DFT results

1. TaN, (11-20) film, about 7 Å thick, with Mo for the outermost Ta: DFT (LDA) magnetic moment per atom 0.0 μB/atom
2. SmOCl (space group P4/nmm): DFT-r2SCAN magnetic moment per atom 1.7 μB/atom
3. VTaO4 (space group Cmmm), (100) surface, 13.2 Å film: DFT-PBE magnetic moment per atom 0.3 μB/atom
4. Sr2HfRuO6 (space group I4/m), (100) surface, 11.2 Å film: DFT-PBEsol (remark: doubtful) magnetic moment per atom 0.2 μB/atom
5. CoPdNi2 (space group C2/m), (010) surface, 7.8 Å film: DFT-PBE magnetic moment per atom 0.9 μB/atom
6. NiCoAl (space group F-43m, no. 216), (110) slab, thickness t = 5.8 Å: DFT-PBE magnetic moment per atom 0.5 μB/atom
7. Cu3Au-type MnPt3: DFT-r2SCAN magnetic moment per atom 1.2 μB/atom; vs lab value: saturation moment per atom 1.03 μB (Cu3Au type, 77 K)
8. HfTi2VO8 (space group P2/m, no. 10): DFT (LDA) magnetic moment per atom 0.1 μB/atom
9. lanthanum monoselenide, (001) film, t ≈ 9 Å, outermost La atoms replaced with Mn: PW91 magnetic moment per atom 1.6 μB/atom
10. Nb4CrN5 (space group I4/mmm, no. 139): DFT-r2SCAN (remark: not the ground state) magnetic moment per atom 0.3 μB/atom
11. CdI2-type vanadium(IV) telluride, sheet, 2L: rev-vdW-DF2 magnetic moment per atom 0.2 μB/atom
12. Ru2PtCoAl2 (space group P4mm), (110) surface, 8.2 Å film: DFT-r2SCAN magnetic moment per atom 0.5 μB/atom